DFT results

Q: What does r2SCAN give for Zr3VZn8 (R3m)?
A: The energy above hull (E_hull) is 3 meV per atom.

Q: What does r2SCAN+U give for SrFeRuO6 (P312)?
A: The one-dimensional rms displacement of Sr atoms at 298 K is 0.090 Å, the one-dimensional rms displacement of Fe atoms at 298 K is 0.070 Å, the one-dimensional rms displacement of Ru atoms at 298 K is 0.069 Å and the one-dimensional rms displacement of O atoms at 298 K is 0.091 Å.

Task: estimate the HSE06 result for KSmTe2 (R-3m).
Answer: undoped Seebeck coefficient at 900 K in the density-of-states scattering model 6 uV/K

Q: What does r2SCAN give for Hf4MnCu (P4/mmm)?
A: The Curie point Tc is 607 K, the magnetic transition temperature (MFA) is 787 K, the ΘCW is 787 K and the width of the magnon spectrum is 154 meV.

Q: What does r2SCAN give for Ta3CrAl2C2 (P3m1)?
A: The ΘCW is 271 K.

Q: What does r2SCAN give for the 193Ir Mössbauer spectrum of La2IrGa2 (C2/m)?
A: The quadrupole splitting ΔEQ of Ir is 2.99 mm/s, the electric field gradient Vzz at Ir is 17.9 ×10²¹ V/m² and the (Vxx − Vyy)/Vzz at the Ir site is 0.73.

Q: What does r2SCAN give for the 193Ir Mössbauer spectrum of FeNi14Ir (Amm2)?
A: The quadrupole splitting ΔEQ of Ir is 0.65 mm/s, the electric field gradient Vzz at Ir is 3.83 ×10²¹ V/m² and the (Vxx − Vyy)/Vzz at the Ir site is 0.82.

Task: estimate the r2SCAN result for CrNiPt (Imm2).
Answer: (Vxx − Vyy)/Vzz at the Cr site 0.29

Task: estimate the r2SCAN+rVV10 result for Gd3NpO4Br4 (Amm2).
Answer: exfoliation energy 19.9 meV/Å², exfoliation energy E_exf 51 meV per atom and vacuum level difference between the two sides of the monolayer 0.08 eV

Task: estimate the r2SCAN+rVV10 result for AuGeTe3 (C2/m).
Answer: electric field gradient Vzz at Au 19.7 ×10²¹ V/m², (Vxx − Vyy)/Vzz at the Au site 0.49, Au quadrupolar coupling magnitude 260 MHz, highest zero-field quadrupole resonance frequency of the Au nuclei 135 MHz and (Vxx − Vyy)/Vzz at the Ge site 0.01

Q: What does r2SCAN give for ZnPtIrO6 (P-31c)?
A: The absolute value of the spin moment μS at the Ir site (SOC included) is 0.87 μB and the absolute value of the spin moment μS at the O site (SOC included) is 0.16 μB.

Task: estimate the r2SCAN result for the 197Au Mössbauer spectrum of Ca2Cu3AuAs4 (P-4m2).
Answer: quadrupole splitting ΔEQ of Au -0.30 mm/s, electric field gradient Vzz at Au -2.81 ×10²¹ V/m² and (Vxx − Vyy)/Vzz at the Au site 0.00

Q: What does r2SCAN give for MgNiCo5O12 (P1)?
A: The ΘCW is -35 K.

Task: estimate the r2SCAN result for Ni2PtZn2 (C2/m).
Answer: electric field gradient Vzz at Pt -8.40 ×10²¹ V/m² and (Vxx − Vyy)/Vzz at the Pt site 0.91

Task: estimate the r2SCAN + SOC result for Ba2Cd2As3 (C2/m) (remark: The undoped crystal's own electrons and holes change the coefficient by 10 μV/K or more up to 10¹⁹ per cm³ at 600 K and up to 10¹⁹ at 900 K, and the second set's often at heavier doping and lower temperature too. Those values hang on the gap, and on giving electrons and holes the same relaxation time. r2SCAN usually makes a gap too narrow. HSE06 gives these bands a gap of 0.65 eV).
Answer: Seebeck coefficient at zero doping and T = 300 K -88 uV/K

Task: estimate the r2SCAN result for Sr2CaMg (Imm2).
Answer: magnetic moment per atom 0.03 Bohr magnetons per atom

Q: What does r2SCAN give for behoite (Be(OH)2) (at a temperature of 300 K)?
A: The heat-capacity-weighted anharmonic phonon linewidth as a percentage of frequency is 1.4.

Q: What does r2SCAN+rVV10 give for Cs2HgCl2F2 (I4/mmm)?
A: The Hg quadrupolar coupling magnitude is 210 MHz and the highest zero-field quadrupole resonance frequency of the Hg nuclei is 105 MHz.

Q: What does r2SCAN give for RhIr (P4/mmm)?
A: The electric field gradient Vzz at Ir is 1.75 ×10²¹ V/m², the (Vxx − Vyy)/Vzz at the Ir site is 0.00, the Ir quadrupolar coupling magnitude is 34.5 MHz and the highest zero-field quadrupole resonance frequency of the Ir nuclei is 17.2 MHz.

Q: What does r2SCAN + SOC give for CoSn (P63/mmc)?
A: The MAE density is 0.28 MJ/m³ and the MAE is 0.060 meV per magnetic atom.

Q: What does r2SCAN+rVV10 shifted to the HSE06 gap give for Cs2Hg2GeBr4 (I4/mmm)?
A: The n∞ is 3.86.

Q: What does r2SCAN give for ZnGaON (Pca21)?
A: The polaron effective mass mp* (holes) is 2.0 mₑ.

Q: What does r2SCAN give for the 193Ir Mössbauer spectrum of Ta3V3Ir2 (R32)?
A: The quadrupole splitting ΔEQ of Ir is 0.07 mm/s, the electric field gradient Vzz at Ir is 0.44 ×10²¹ V/m² and the (Vxx − Vyy)/Vzz at the Ir site is 0.00.

Task: estimate the r2SCAN result for Y3AgZn (Cmcm).
Answer: interstitial electron count per f.u. 0.17